Computed values

| Formula | Space group | Functional | Ratio of the best direction's lattice thermal conductivity to the worst's at 300 K by the Boltzmann equation in r2SCAN | Lattice thermal conductivity in its worst direction at 300 K by the Boltzmann equation in r2SCAN [W/(m K)] | Mean width of the phonons, as a share of their frequency, at 300 K by the Boltzmann equation in r2SCAN [%] | Mean lattice thermal conductivity in r2SCAN at 300 K [W/(m K)] |
|---|---|---|---|---|---|---|
| Cd₃SSe₂ | Cc, monoclinic | Boltzmann equation in r²SCAN | 1.14 | 6.24 | 2.55 | 6.7 |